monoclinic La6CoIr2 in P21/c | r2SCAN | shortest La–Co bond length: 2.62 Å | shortest La–Ir bond length: 2.86 Å